DFT results

When Al₄CuIrSc₂ (#6) is calculated with PBEsol, the electronic DOS in a window of about ±0.4 eV centered on the Fermi energy is 0.446 states/eV per atom.
We ran r2SCAN+SOC on a cadmium dopant on a bismuth site (Cd_Bi) in BiZr₆Sb (#200) (substitution level 1/4) and found that its electronic DOS in a window of about ±0.4 eV centered on the Fermi energy is 1.217 states/eV per atom.
We ran r2SCAN on Cu₅Zn₇Ca₂Ge₄ (#42) and found that its electronic DOS in a window of about ±0.4 eV centered on the Fermi energy is 0.275 states/eV per atom and its energy relative to the composition-weighted average of CaCu₆Ge₂ and CaZn₆Ge₂ in their P4/mmm forms is -35.47 meV atom⁻¹.
We ran rMS-RPBEl on an antimony dopant on a tin site (Sb_Sn) in SnLa₂Ge₂ (#127) (substitution level 1/6) and found that its electronic DOS in a window of about ±0.4 eV centered on the Fermi energy is 0.454 states/eV per atom.